DFT results

compound; symmetry; case; method; remark; E_surf [J/m2]
ordered W₀.₅Mo₀.₅N (100) surface; #44; 7.2 Å thin film; rev-vdW-DF2; doubtful: it includes the strain energy of another functional's geometry; 2.4